Simulation summary

## monoclinic Ag<sub>3</sub>TiF<sub>9</sub> (Cc, monoclinic)
HSE results
calculated minimum direct band gap: 1.08 eV